Calculated properties

At the HSE06+BSE level, MgSbO2F (space group P21/m) (+2% uniaxial strain along [001]) shows a RI at 589 nm (incl. excitons) of 2.206.
At the HSE06+BSE level, B4CO4 (space group I-4) (at 10 GPa) shows a RI at 589 nm (incl. excitons) of 1.952.
At the HSE06+BSE level, CsTl2I3 (space group P-3m1) shows a RI at 589 nm (incl. excitons) of 2.447.
At the HSE06+BSE level, RaP2O6 (space group P-31m) (on the lattice of RaAs2O6) shows a RI at 589 nm (incl. excitons) of 1.880.
At the G0W0+BSE level, β-Li3Sb (+1% biaxial strain in the (001) plane) shows a RI at 589 nm (incl. excitons) of 3.735.
At the HSE06+BSE level, LiLuOS (space group P4/nmm) (on the lattice of LiLaOS) shows a RI at 589 nm (incl. excitons) of 2.508.
At the HSE06+BSE level, CuAu-ordered GaAlN2 (space group P-4m2) (at 7.5 GPa) shows a RI at 589 nm (incl. excitons) of 2.363.
According to HSE06+BSE, Ba2SrCaO4 (space group P2/m) has a RI at 589 nm (incl. excitons) of 2.096.
According to HSE06+BSE, SrMgS2 (space group P4/mmm) (on the lattice of CaMgS2) has a RI at 589 nm (incl. excitons) of 2.526.
According to G0W0+BSE, Cd2YAsO6 (space group R3) has a RI at 589 nm (incl. excitons) of 2.101.
At the HSE06+BSE level, Si3GeN4O2 (space group P1) shows a RI at 589 nm (incl. excitons) of 1.956.
According to G0W0+BSE, KLiTe (space group P-6m2) has a RI at 589 nm (incl. excitons) of 2.193.